La in place of Si at the interface of SiO2 on Si(001), abrupt model, 1.69×10¹⁴ per cm²; HSE06 (remark: energies inside the insulator are largely the cost of charging the slab; a lone dopant may differ; an idealized interface; this method failed its lab check); energy on the substitutional site in the interior of Si relative to the main interface site: 2.24 eV; site preference energy for Si substitution in the interface, measured from the main interface site: 0.00 eV
Mg in place of Al or Ga at the interface of AlN on GaN(0001), 2.85×10¹⁴ per cm²; r2SCAN; energy difference ΔE (Ga site in the bulk-like region of GaN minus main interfacial site): 0.07 eV; ΔE vs. main interface site (replacing Ga, GaN atomic layer 5): 0.04 eV; energy relative to the main interface site (Ga site, third atomic layer of GaN): 0.01 eV; site energy w.r.t. the main interface site (substituting for Ga, 1st GaN atomic layer): 0.00 eV; ΔE (substituting for Al in AlN atomic layer 2, relative to the main interface site): 0.03 eV; energy difference ΔE (Al site in the bulk-like region of AlN minus main interfacial site): 0.24 eV
N substituting for Si at the sevenfold-coordinated CoSi2(001)/Si(001) interface, incorporated dose: 1.69x10^14 at/cm2; r2SCAN (remark: another sort of site lies lower; the contact is strongly strained; a lone dopant may differ; an idealized interface; this method failed its lab check); energy difference, interstitial in the Si interior minus principal interface site: 0.51 eV; energy on the substitutional site in the interior of Si relative to the main interface site: 0.66 eV; ΔE (substituting for Si in Si atomic layer 7, with respect to the main interfacial site): 0.61 eV; energy for Si-site substitution in the third atomic layer of Si with respect to the main interfacial site: 0.00 eV; energy difference ΔE for Si-site substitution in the first Si atomic layer, measured from the main interface site: 0.13 eV; site preference energy for Co substitution in the interface, measured from the main interface site: -1.61 eV
aluminum impurity on the Si site at the C49 TiSi2(010)/Si(001) interface, incorporated dose: 1.69x10^14 at/cm2; HSE06 (remark: a nearly equal site gives another shift; the contact is strongly strained; an idealized interface; the same calculation in r2SCAN failed its lab check); energy on the substitutional site in the interior of Si relative to the main interface site: 1.32 eV; energy for Si-site substitution in the third atomic layer of Si with respect to the main interfacial site: 0.71 eV; energy difference ΔE for Si-site substitution in the first Si atomic layer, measured from the main interface site: 0.00 eV; dopant energy at an Si lattice site in layer 1 of C49-TiSi2, with the main interface site as zero: 0.17 eV; energy difference between X_Si in bulk C49-TiSi2 and the impurity at the main interface site (bulk minus interface): 0.31 eV